Calculated properties

| compound | space group | method | remark | energy of mixing from SnBi2PbO6 and SnLa2PbO6 in the R3 structure [meV/atom] |
|---|---|---|---|---|
| Sn2LaBi3Pb2O12 | R3 | DFT-r2SCAN | doubtful: it includes the strain energy of another functional's geometry | -19.62 |